r2SCAN with HSE06 band edges gives an interstitial P atom (P_{i}) in ordered Ga0.875Al0.125As (F-43m, cubic) (an ordered alloy) (remark: a lower state may be missing) a most positive stable charge state of 1 e and a lower end of the stable charge-state range of -1 e.
HSE06 gives substitutional Sn on the Zr site (SnZr) in monoclinic ZrO2 (P2_1/c, monoclinic) (remark: a further charge may be stable) a most positive stable charge state of 0.00 e and a lower end of the stable charge-state range of -2 e.